Simulation summary

1. Co6 Ir1 Ni5 (space group Immm, no. 71), (001) facet, 10.4 Å thick: DFT-r2SCAN surface energy σ 2.49 J/m^2